DFT results

Boltzmann equation in r2SCAN predicts that SrAl2As2O7 (R-3c) (temperature: 300) has a mean lattice thermal conductivity at 300 K by the Boltzmann equation in r2SCAN of 3.71 W/(m K), a lattice thermal conductivity in its worst direction at 300 K by the Boltzmann equation in r2SCAN of 2.48 W/(m K), a ratio of the best direction's lattice thermal conductivity to the worst's at 300 K by the Boltzmann equation in r2SCAN of 1.75, a mean width of the phonons, as a share of their frequency, in r2SCAN at 300 K of 1.8 % and a share of the lattice thermal conductivity that is tunnelling between modes at 300 K by the Boltzmann equation in r2SCAN of 8.00 %.

Boltzmann equation in r2SCAN predicts that kesterite Ag2ZnGeS4 (I-4) has a mean lattice thermal conductivity at 300 K by the Boltzmann equation in r2SCAN of 0.76 W/(m K), a lattice thermal conductivity in its worst direction at 300 K by the Boltzmann equation in r2SCAN of 0.66 W/(m K), a ratio of the best direction's lattice thermal conductivity to the worst's at 300 K by the Boltzmann equation in r2SCAN of 1.22, a mean width of the phonons, as a share of their frequency, at 300 K by the Boltzmann equation in r2SCAN of 4.18 % and a share of the lattice thermal conductivity that is tunnelling between modes at 300 K by the Boltzmann equation in r2SCAN of 16.10 %.